DFT results

Within RPBE, ruthenium at a Σ5 coincidence-site-lattice symmetric tilt boundary in fcc Rh, (310) plane and [001] tilt axis (areal solute density 1.09 atoms/nm²) (remark: the same calculation in r2SCAN missed its lab check) is found to have an E_seg at the most stable site (reference: most stable site in bulk Rh, negative = bound) of -0.08 eV.